Computed values

* YScN2 [P4/mmm]: DFT (LDA) calculated E_gap 0.0 eV
* ordered TiSi0.5Ge0.5 [Pmmm]: PBE+SOC electronic DOS in a window of about ±0.2 eV centered on the Fermi energy 0.576 states/eV per atom
* Sr2TiMnO6 [P4/mmm], (001) biaxial strain, ε = +1.6%: DFT-PBE (remark: not the ground state) average volume per atom 12 Å³ per atom
* NbMoCN [P3m1]: PET-MAD-S 1.6 (machine-learned potential) single-crystal elastic constant C44 223.7 GPa